Computed values

tetragonal (P42/nmc) ZrO2 with Ga on 3.12% of the cation sites, Sc on 3.12% of the cation sites and compensating vacancies on 1.56% of the O sites, stress-free, one quasi-random Zr30GaScO63 cell
functional: r2SCAN+rVV10
remark: not checked against measurements
⟨ε<sub>∞</sub>⟩: 5.05

tetragonal (P42/nmc) HfO2 with Be on 3.12% of the cation sites and compensating vacancies on 1.56% of the O sites, clamped to the polar phase's (001) plane at 0% biaxial strain, in its own lowest orientation, one quasi-random Hf31BeO63 cell
functional: r2SCAN+rVV10
remark: not checked against measurements; the tetragonal cell is distorted, and is tetragonal only on average
⟨ε<sub>∞</sub>⟩: 4.65

tetragonal (P42/nmc) ZrO2 with Y on 6.25% of the cation sites, Gd on 6.25% of the cation sites and compensating vacancies on 3.12% of the O sites, stress-free, one quasi-random Zr28Y2Gd2O62 cell
functional: HSE06 hybrid DFT
remark: not checked against measurements; the tetragonal cell is distorted, and is tetragonal only on average
⟨ε<sub>∞</sub>⟩: 4.59

Pca2₁ ZrO<sub>2</sub> with 3.12% Ga on cation sites and 1.56% F on anion sites, stress-free, one quasi-random Zr31GaO63F cell
functional: HSE06 hybrid DFT
remark: not checked against measurements
⟨ε<sub>∞</sub>⟩: 4.63